- Mo4Se7S (space group R3m), sheet, 1 layer: LDA+SOC (remark: doubtful) ionization potential 5.48 eV
- Ca₂ScBiO₆ (010) surface (space group P2₁/c), 11.5 Å film: DFT (PBEsol) ionization potential 6.10 eV
- Ge₅Si (110) surface (space group C2/m), 7.6 Å film, hydrogen-capped: HSEsol ionization potential 5.18 eV
- InSbSe₃, titanium atom occupying an indium lattice site in a sheet, 1 in 4: r2SCAN meta-GGA (remark: doubtful) ionization potential 5.13 eV
- MgZn₄S₄Te (112̄0) surface (space group R3m), 5.9 Å film: r2SCAN+rVV10+SOC ionization potential 5.79 eV
- ordered Cd₀.₅Zn₀.₅S (010) surface (space group Pmc2₁), 20.6 Å film: BEEF-vdW ionization potential 6.13 eV
- Mg₂Zn₃S₄Se (100) surface (space group I4̄m2), 5.8 Å film: HSE12 ionization potential 6.57 eV
- ordered Ga₀.₅Al₀.₅Sb (110) surface (space group I4̄2d), 13.0 Å film: DFT-LDA ionization potential 4.81 eV